{"formula": "cubic Al₃BN₄", "sg": "P4̄3m, No. 215", "case": "+1% isotropic strain within the (110) plane", "xc": "PET-OMat-S (machine-learned potential)", "ΔE vs. the undeformed cell [meV atom⁻¹]": 3.133, "mean biaxial stress (tension positive) [GPa]": 5.149}
{"formula": "rhombohedral Na₂HfWO₆", "sg": "R3̄, No. 148", "xc": "hybrid DFT (HSE06)", "remark": "without LO-TO splitting", "top zone-centre optical mode [cm-1]": 957}
{"formula": "tetragonal BeZn₂PbTe₄", "sg": "P4̄2m, No. 111", "xc": "DFT (PBEsol)", "density of states N(E) averaged over approximately EF ± 0.2 eV [states/eV per atom]": 0.073}
{"formula": "hexagonal La₂Zn₂GeSn", "sg": "P6̄m2, No. 187", "xc": "MACE-MPA-0 (machine-learned potential)", "heat of formation [eV/atom]": -0.65}